HSE06+D3 gives TlCl2Br (Cm) (at 3 GPa) a longest distance from Tl to its first shell of neighbours of 2.696 Å and a change in volume of -15.13 %.
HSE predicts that Rb2TlI3 (Immm) (+1.5% biaxial strain in the (001) plane) has a longest distance from Tl to its first shell of neighbours of 3.719 Å and a strain normal to the (001) plane of -1.258 %.